compound & symmetry & case & theory & result \\
\hline
MnO5Se & C2/c & temp. 300 K & r2SCAN+U & frequency at which the normalised accumulated lattice thermal conductivity reaches 50% 76 cm-1; frequency at which the normalised accumulated lattice thermal conductivity reaches 90% 296 cm-1 \\
FeZnAgF6 & P-31c & temp. 300 K & r2SCAN+U & cutoff frequency for 50% of the phonon heat transport in 100 nm grains 49 cm-1; cutoff frequency for 90% of the phonon heat transport in 100 nm grains 205 cm-1 \\